{"formula": "SrNb2Se4 (strontium niobium selenide)", "sg": "#19", "case": "(001) facet", "xc": "r²SCAN+rVV10", "work function Φ [eV]": 1.59}